Within r2SCAN, RbK(BH4)2 in R-3m is found to have an average Rb Bader charge of 0.86 e, an average K Bader charge of 0.86 e, an average B Bader charge of 1.80 e and an average H Bader charge of -0.67 e.
LiBaInO3 in P21/m was studied in r2SCAN, where its distance to the convex hull equals 7 meV atom⁻¹, its E_coh equals 4.65 eV/atom and its density equals 5.99 g/cm3.
AcHgIO6 in P312 was studied in r2SCAN, where its m_e* (∥ ab) equals 0.43 m_e and its m_e* along c equals 0.50 m_e.
Within r²SCAN+U, Rb2LiVCl6 in C2/m is found to have a Pugh's ratio B/G of 2.17, a longitudinal acoustic velocity of 3.51 km/s, a shear wave velocity of 1.87 km/s, a v_m of 2.09 km/s, a Debye temperature (Θ_D) of 213 K and a minimum lattice thermal conductivity κ_min of 0.47 W/m·K.
Rb2NaYBr6 in P21/c was studied in r²SCAN+rVV10, where its DOS effective mass m_d* of the conduction band equals 6.2 m_e, its N_c at 300 K equals 3.9e+20 cm⁻³, its energy separation between the two lowest conduction bands equals 0.00 eV, its effective mass of a hole (m*_h) equals 6.8 m_e, its effective hole mass for density of states calculations equals 12 m_e and its effective density of states in the valence band at 300 K equals 1e+21 cm⁻³.
Within r²SCAN+U, Zn2NiV3O8 in C2 is found to have a Zn 3d PDOS per atom integrated over occupied states of 9.9, an occupied Zn 3d band centre relative to the VBM of -5.90 eV, a Ni 3d PDOS per atom integrated over occupied states of 8.2, an occupied Ni 3d band centre relative to the VBM of -3.66 eV, a V 3d PDOS per atom integrated over occupied states of 3.0 and an occupied V 3d band centre relative to the VBM of -2.93 eV.
Within r2SCAN, BaNb3S6 in P63/mcm is found to have a formation energy of -1.6 eV/atom.
Within r²SCAN+rVV10, Y8Ge3TeSe4 in R-3m is found to have a 450 nm reflectance of 31 %, a 550 nm reflectance of 32 %, a 633 nm reflectance of 36 % and a 650 nm reflectance of 36 %.
Within r2SCAN, BiTiNbO6 in P-31c is found to have a VB1–VB2 splitting of 1.15 eV.
KPb2NpBr8 in P2/m was studied in r²SCAN+U, where its EFG V_zz (K) equals 0.50 ×10²¹ V/m², its K quadrupolar asymmetry parameter η_Q equals 0.65, its magnitude of C_Q(K) equals 0.734 MHz, its highest-frequency K NQR line equals 0.392 MHz, its EFG V_zz (Pb) equals -7.79 ×10²¹ V/m² and its Pb quadrupolar asymmetry parameter η_Q equals 0.43.
Within r2SCAN, NiRhIn2 in P4/mmm is found to have a cell volume per atom of 16 Å³/atom.
Tb2Co3Ge5 in Ibam was studied in r2SCAN, where its formation energy equals -0.5 eV/atom.
Within r2SCAN, ErIr2Si2 in I4/mmm (remark: metallic, and in good metals electrons carry most of the heat) is found to have a Pugh's ratio B/G of 1.70, a longitudinal acoustic velocity of 5.27 km/s, a shear wave velocity of 3.03 km/s, a v_m of 3.36 km/s, a Debye temperature (Θ_D) of 396 K and a minimum lattice thermal conductivity κ_min of 0.99 W/m·K.
La4In3Sn in I4/mmm was studied in r2SCAN, where its density of states at the Fermi energy equals 0.45 per eV per atom.
Within r2SCAN, Pd12Pt3Ag in P4/mmm is found to have a formation energy of 0.0 eV/atom.
Within r2SCAN, PdIn2 in I4/mcm is found to have a plasma energy of 6.58 eV, an RMS Fermi velocity of 9.35 ×10⁵ m/s, a ρλ of 11.5 ×10⁻¹⁶ Ω m², a ħω_p,min of 5.77 eV, a maximum Drude plasma frequency of 6.95 eV and a resistivity × MFP along the best axis of 10.8 ×10⁻¹⁶ Ω m².